[transition-state theory on HSE06-D3(BJ)//r2SCAN+rVV10] amorphous SiO2 surface with an OH density of 4.1 nm⁻², TiCl4 adsorbed on a full inhibitor layer of bis(dimethylamino)dimethylsilane (bound by SiMe2(NMe2)2 + H* → SiC4H12N* + C2H7N; 2.1 per nm²), less one molecule per cell,, 1.45 nm² of surface per supercell (remark: not checked against measurements; one patch of a glass that a learned potential made; the reference layer relaxed to a lower form; the slab has a lower form; with estimated vibrations): Arrhenius parameter Ea of molecular desorption at 250 °C = 0.60 eV, log10 of the molecular desorption rate constant in s⁻¹ at 150 °C = 9.8, log10 of the molecular desorption rate constant in s⁻¹ at 250 °C = 11.2, log10 of the molecular desorption rate constant in s⁻¹ at 350 °C = 12.1
[transition-state theory on r2SCAN+rVV10] amorphous Al2O3 surface with an OH density of 7.2 nm⁻², MoCl5 adsorbed on a full inhibitor layer of 1,2,4-triazole (bound by triazole + OH* → C2H2N3* + H2O; 2.7 per nm²), less one molecule per cell,, 1.11 nm² of surface per supercell (remark: not checked against measurements; one patch of a glass that a learned potential made; the slab has a lower form; with estimated vibrations): Arrhenius parameter Ea of molecular desorption at 400 °C = 1.72 eV, log10 of the pre-exponential factor for molecular desorption in s⁻¹ at 400 °C = 18.1, log10 of the molecular desorption rate constant in s⁻¹ at 250 °C = 1.5, log10 of the molecular desorption rate constant in s⁻¹ at 400 °C = 5.2, log10 of the molecular desorption rate constant in s⁻¹ at 550 °C = 7.6
[transition-state theory on r2SCAN+rVV10] bare W(110) surface, SiH3(NSi2H6) adsorbed on a full inhibitor layer of aniline (bound by aniline → C6H6N* + ½ H2; 2.0 per nm²), less one molecule per cell,, 1.48 nm² of surface per supercell (remark: not checked against measurements; with estimated vibrations): Arrhenius parameter Ea of molecular desorption at 250 °C = 6.34 eV, log10 of the pre-exponential factor for molecular desorption in s⁻¹ at 250 °C = 21.6, log10 of the molecular desorption rate constant in s⁻¹ at 150 °C = -54.0, log10 of the molecular desorption rate constant in s⁻¹ at 250 °C = -39.5, log10 of the molecular desorption rate constant in s⁻¹ at 350 °C = -29.7
[transition-state theory on r2SCAN+rVV10] bare Ru(0001) surface, HfCl4 adsorbed on a full inhibitor layer of benzotriazole (bound by benzotriazole → C6H5N3*; 1.9 per nm²), less one molecule per cell,, 1.57 nm² of surface per supercell (remark: not checked against measurements; with estimated vibrations): Arrhenius parameter Ea of molecular desorption at 250 °C = 3.04 eV, log10 of the pre-exponential factor for molecular desorption in s⁻¹ at 250 °C = 17.6, log10 of the molecular desorption rate constant in s⁻¹ at 150 °C = -18.6, log10 of the molecular desorption rate constant in s⁻¹ at 250 °C = -11.7, log10 of the molecular desorption rate constant in s⁻¹ at 350 °C = -7.0
[transition-state theory on HSE06-D3(BJ)//r2SCAN+rVV10] a-Si3N4 with 4.3 NH2/nm² and 4.3 NH/nm², octylphosphonic acid adsorbed, 2.33 nm² of surface per supercell (remark: not checked against measurements; one patch of a glass that a learned potential made; the slab has a lower form): Arrhenius parameter Ea of molecular desorption at 250 °C = 2.05 eV, log10 of the molecular desorption rate constant in s⁻¹ at 150 °C = -2.4, log10 of the molecular desorption rate constant in s⁻¹ at 250 °C = 2.3, log10 of the molecular desorption rate constant in s⁻¹ at 350 °C = 5.5, log10 of the molecular desorption rate constant in s⁻¹ at 450 °C = 7.7
[transition-state theory on ωB97M-V//r2SCAN+rVV10] amorphous HfO2 surface with an OH density of 6.7 nm⁻², 1-hexene adsorbed, 1.19 nm² of surface per supercell (remark: not checked against measurements; one patch of a glass that a learned potential made): Arrhenius parameter Ea of molecular desorption at 250 °C = 0.83 eV, log10 of the molecular desorption rate constant in s⁻¹ at 150 °C = 7.0, log10 of the molecular desorption rate constant in s⁻¹ at 250 °C = 8.9, log10 of the molecular desorption rate constant in s⁻¹ at 350 °C = 10.2, log10 of the molecular desorption rate constant in s⁻¹ at 450 °C = 11.1
[transition-state theory on HSE06-D3(BJ)//r2SCAN+rVV10] a-WO3 with 4.1 OH/nm² (W native oxide model), MoCl5 adsorbed on a full inhibitor layer of butanethiol (bound by BuSH + OH* → C4H9S* + H2O; 4.1 per nm²), less one molecule per cell,, 1.46 nm² of surface per supercell (remark: not checked against measurements; one patch of a glass that a learned potential made; with estimated vibrations): Arrhenius parameter Ea of molecular desorption at 400 °C = 1.43 eV, log10 of the molecular desorption rate constant in s⁻¹ at 250 °C = 3.5, log10 of the molecular desorption rate constant in s⁻¹ at 400 °C = 6.6, log10 of the molecular desorption rate constant in s⁻¹ at 550 °C = 8.5
[transition-state theory on r2SCAN+rVV10] bare Rh(111), MoCl5 adsorbed, 0.99 nm² cell (remark: r2SCAN+rVV10's magnetism here may be an artefact): Arrhenius parameter Ea of molecular desorption at 250 °C = 4.99 eV, log10 of the pre-exponential factor for molecular desorption in s⁻¹ at 250 °C = 18.3, log10 of the molecular desorption rate constant in s⁻¹ at 150 °C = -41.2, log10 of the molecular desorption rate constant in s⁻¹ at 250 °C = -29.8, log10 of the molecular desorption rate constant in s⁻¹ at 350 °C = -22.1, log10 of the molecular desorption rate constant in s⁻¹ at 450 °C = -16.6
[transition-state theory on r2SCAN+rVV10] bare Mo(110) surface, trimethylindium adsorbed, 1.12 nm² of surface per supercell: Arrhenius parameter Ea of molecular desorption at 250 °C = 0.69 eV, log10 of the pre-exponential factor for molecular desorption in s⁻¹ at 250 °C = 17.5, log10 of the molecular desorption rate constant in s⁻¹ at 150 °C = 9.3, log10 of the molecular desorption rate constant in s⁻¹ at 250 °C = 10.9, log10 of the molecular desorption rate constant in s⁻¹ at 350 °C = 11.9, log10 of the molecular desorption rate constant in s⁻¹ at 450 °C = 12.6
[transition-state theory on HSE06-D3(BJ)//r2SCAN+rVV10] Cu2O(100) surface bearing 5.6 bridging OH groups per nm², representing the native oxide of copper, HfCl4 adsorbed on a full inhibitor layer of butylphosphonic acid (bound by BuPO3H2 + OH* → PC4H10O3* + H2O; 5.6 per nm²), less one molecule per cell,, 1.43 nm² of surface per supercell (remark: not checked against measurements; the adsorbed precursor has a lower state, perhaps behind a barrier; the reference layer relaxed to a lower form; with estimated vibrations): Arrhenius parameter Ea of molecular desorption at 250 °C = 0.49 eV, log10 of the molecular desorption rate constant in s⁻¹ at 150 °C = 10.6, log10 of the molecular desorption rate constant in s⁻¹ at 250 °C = 11.8, log10 of the molecular desorption rate constant in s⁻¹ at 350 °C = 12.5
[transition-state theory on optB88-vdW//r2SCAN+rVV10] amorphous Ta2O5 surface with an OH density of 4.7 nm⁻², HfCl4 adsorbed on a full inhibitor layer of aniline (bound by aniline + OH* → C6H6N* + H2O; 3.9 per nm²), 1.27 nm² of surface per supercell (remark: not checked against measurements; one patch of a glass that a learned potential made; the slab has a lower form; with estimated vibrations): Arrhenius parameter Ea of molecular desorption at 250 °C = 0.70 eV, log10 of the molecular desorption rate constant in s⁻¹ at 150 °C = 9.1, log10 of the molecular desorption rate constant in s⁻¹ at 250 °C = 10.7, log10 of the molecular desorption rate constant in s⁻¹ at 350 °C = 11.8
[transition-state theory on HSE06-D3(BJ)//r2SCAN+rVV10] amorphous TiO2 with 4.1 OH per nm², HfCl4 adsorbed, 1.46 nm² cell (remark: not checked against measurements; one patch of a glass that a learned potential made): Arrhenius parameter Ea of molecular desorption at 250 °C = 2.22 eV, log10 of the molecular desorption rate constant in s⁻¹ at 150 °C = -8.8, log10 of the molecular desorption rate constant in s⁻¹ at 250 °C = -3.7, log10 of the molecular desorption rate constant in s⁻¹ at 350 °C = -0.3, log10 of the molecular desorption rate constant in s⁻¹ at 450 °C = 2.1
[transition-state theory on rev-vdW-DF2//r2SCAN+rVV10] hydroxylated (-111) surface of monoclinic ZrO2, with 4.5 bridging OH groups per nm², MoCl5 adsorbed on a full inhibitor layer of (dimethylamino)trimethylsilane (bound by SiMe3(NMe2) + H* → SiC3H9* + C2H7N; 3.0 per nm²), less one molecule per cell,, 1.33 nm² of surface per supercell (remark: not checked against measurements; with estimated vibrations): Arrhenius parameter Ea of molecular desorption at 400 °C = 1.54 eV, log10 of the molecular desorption rate constant in s⁻¹ at 250 °C = 2.8, log10 of the molecular desorption rate constant in s⁻¹ at 400 °C = 6.2, log10 of the molecular desorption rate constant in s⁻¹ at 550 °C = 8.3
[transition-state theory on HSE06-D3(BJ)//r2SCAN+rVV10] wurtzite CoO(0001) with 5.7 bridging OH per nm² (a model of native cobalt oxide), tricarbonyl(trimethylenemethane)ruthenium adsorbed on a full inhibitor layer of acetic acid (bound by AcOH + OH* → C2H3O2* + H2O; 5.7 per nm²), less one molecule per cell,, 1.40 nm² of surface per supercell (remark: not checked against measurements; with estimated vibrations): Arrhenius parameter Ea of molecular desorption at 250 °C = 0.57 eV, log10 of the molecular desorption rate constant in s⁻¹ at 150 °C = 10.7, log10 of the molecular desorption rate constant in s⁻¹ at 250 °C = 12.1, log10 of the molecular desorption rate constant in s⁻¹ at 350 °C = 12.9
[transition-state theory on ωB97M-V//r2SCAN+rVV10] H-capped silicon (100)-(2×1) surface, one H on each atom of the dimers, HfCl4 adsorbed on a full inhibitor layer of butylphosphonic acid (bound by BuPO3H2 + H* → PC4H10O3* + H2; 5.1 per nm²), less one molecule per cell,, 1.18 nm² of surface per supercell (remark: not checked against measurements; with estimated vibrations): Arrhenius parameter Ea of molecular desorption at 250 °C = 1.32 eV, log10 of the molecular desorption rate constant in s⁻¹ at 150 °C = 1.6, log10 of the molecular desorption rate constant in s⁻¹ at 250 °C = 4.6, log10 of the molecular desorption rate constant in s⁻¹ at 350 °C = 6.7
[transition-state theory on optB88-vdW//r2SCAN+rVV10] bare TiN(100), bis(ethylbenzene)molybdenum adsorbed on a full inhibitor layer of 3-hexyne (bound by hexyne → C6H9* + ½ H2; 2.8 per nm²), less one molecule per cell,, 1.78 nm² cell (remark: not checked against measurements; a structure isn't fully relaxed; with estimated vibrations): Arrhenius parameter Ea of molecular desorption at 250 °C = 1.11 eV, log10 of the molecular desorption rate constant in s⁻¹ at 150 °C = 5.3, log10 of the molecular desorption rate constant in s⁻¹ at 250 °C = 7.8, log10 of the molecular desorption rate constant in s⁻¹ at 350 °C = 9.5